MnNi$_3$Co [I4mm] / MEAM (force field) / C11: 75.52 GPa / C12: 258.7 GPa / C13: 160.6 GPa / C33: 241.5 GPa / C44: 92.66 GPa
KInBr$_3$ [R-3], on the lattice of KInCl3 / r2SCAN meta-GGA / C11: 46.54 GPa / C12: 42.05 GPa / C13: 29.02 GPa / C33: 20.80 GPa / C44: -19.37 GPa
CoFe7 [Fm-3m] / HISS (remark: doubtful: the cell is unstable against strain in DFT) / C11: -93.81 GPa / C12: 133.8 GPa / C44: -420.7 GPa
CaPtO$_3$ [P6$_3$mc] / PET-OMAD-S (machine-learned potential) (remark: doubtful: the cell is unstable against strain in DFT) / C11: 79.48 GPa / C12: 8.69 GPa / C13: 11.23 GPa / C33: 292.6 GPa / C44: -36.05 GPa